| crystal | theory | remark | result |
|---|---|---|---|
| TaB(010)/InGaP2(112) [zincblende (110)] Schottky contact | r2SCAN+rVV10 with HSE06 band edges | this method failed a lab check: a barrier's change between two metals on one substrate | electron barrier 0.915 eV; hole barrier 0.866 eV |
| vertical WSeS/SnS2 heterostructure of monolayers | HSE06 with r2SCAN's spin-orbit shift | - | theoretical lower sheet's gap 2.46 eV; theoretical upper sheet's gap 1.90 eV |
| InGaAs2(100) [zincblende (110)] on TiO2(110) (P4_2/mnm) | r2SCAN+rVV10 | - | work of separation 0.346 J/m²; shortest distance across 1.79 Å; interface dipole -0.770 eV |
| interface of InGaAs (In content 68.75%) with In0.5Al0.3125Ga0.1875As0.3125P0.6875 (substrate: InP(001)) | HSE06 + spin-orbit coupling | - | electron barrier from the first layer into the second 0.714 eV; hole barrier from the first layer into the second 0.385 eV; theoretical first layer's gap 0.477 eV; theoretical second layer's gap 1.58 eV |